Crystal & Symmetry & Theory & Tuned short-range Fock exchange fraction α [%] & Spread of the Wannier function used for tuning [Å²] \\
\hline
stannite-type ZnCu2SiTe4 & - & an optimally tuned hybrid (PBE-based) & 30.6 & 3.23 \\
molybdenum dinitride (MoN2) & P-6m2 & an optimally tuned hybrid (PBE-based) & 10.2 & 1.98 \\
Y4O4S3 & Amm2 & an optimally tuned hybrid (PBE-based) & 26.3 & 2.96 \\
delta-tungstic oxide & - & an optimally tuned hybrid (PBE-based) & 22.0 & 1.12 \\